compound  system  functional  remark  thermodynamic threshold energy at 0 K [eV]
electron-attachment-induced fragmentation of vapor-phase CoCl2 into CoCl⁻ and neutral Cl  -  CCSD(T)//ωB97X-D3(BJ)  not checked against measurements  2.85
gas-phase dissociative ionization e⁻ + HfCl4(py) → HfCl4 + pyridine⁺ + 2 e⁻  py: pyridine  r²SCAN-D4//ωB97X-D3(BJ)  not checked against measurements  9.79
gas-phase dissociative ionization e⁻ + MoCp2Br2 → MoCp2Br + Br⁺ + 2 e⁻  -  B2GP-PLYP-D3(BJ)//ωB97X-D3(BJ)  not checked against measurements  14.29
electron-attachment-induced fragmentation of vapor-phase GeFCl into GeCl⁻ and neutral F  -  r²SCAN-D4//ωB97X-D3(BJ)  not checked against measurements  4.05
gas-phase dissociative ionization e⁻ + Zr(allyl)Cl3 → Zr(allyl)Cl2 + Cl⁺ + 2 e⁻  -  B2GP-PLYP-D3(BJ)//ωB97X-D3(BJ)  not checked against measurements  17.37
gas-phase dissociative electron attachment e⁻ + AlMe3 → AlMe2⁻ + CH3  -  r²SCAN-D4//ωB97X-D3(BJ)  not checked against measurements  2.53
gas-phase dissociative ionization e⁻ + PHMe2 → PHMe + CH3⁺ + 2 e⁻  -  CCSD(T)//ωB97X-D3(BJ)  not checked against measurements  12.85
gas-phase ion-pair formation e⁻ + TeMe(CF3) → TeMe⁺ + CF3⁻ + e⁻  -  r²SCAN-D4//ωB97X-D3(BJ)  not checked against measurements  8.90
electron-impact cracking of SiFBr2I gas to SiFBr2⁺ + I + 2e⁻  -  CCSD(T)//ωB97X-D3(BJ)  not checked against measurements  10.96
electron-attachment-induced cleavage of vapor-phase ZrF3(OH) into neutral ZrF2(OH) and the atomic fluorine anion  -  B2GP-PLYP-D3(BJ)//ωB97X-D3(BJ)  not checked against measurements  3.35
the gas-phase dissociative electron attachment e⁻ + SiF3(OtBu) → SiF3 + OtBu⁻  -  r²SCAN-D4//ωB97X-D3(BJ)  not checked against measurements  3.48
gas-phase dissociative ionization e⁻ + MgMe(NH2) → MgMe⁺ + NH2 + 2 e⁻  -  r²SCAN-D4//ωB97X-D3(BJ)  not checked against measurements  10.09
ion-pair production in the gas phase (e + MoCl(CO) → CO⁺ + MoCl⁻ + e)  -  ωB97M-V//ωB97X-D3(BJ)  not checked against measurements; a ground state's spin is unsure  14.43
process e⁻ + SiCl3(SH) → SiCl3⁻ + SH (DEA, gas phase)  -  B2GP-PLYP-D3(BJ)//ωB97X-D3(BJ)  not checked against measurements  0.90
gas-phase electron-impact dissociative ionization SiH2(OH)2 + e⁻ → H⁺ + SiH(OH)2 + 2e⁻  -  r²SCAN-D4//ωB97X-D3(BJ)  not checked against measurements  17.41
the gas-phase dissociative ionization e⁻ + GeF3Br → GeF2Br⁺ + F + 2 e⁻  -  ωB97M-V//ωB97X-D3(BJ)  not checked against measurements  14.30